Calculated properties

- Cl diffusion along the Σ5 (210)[001] symmetric tilt grain boundary in fcc Au: r²SCAN (remark: this method missed its lab check) migration barrier of the pair of substitutional Cl and a vacancy on Au sites (along [001]) 0.66 eV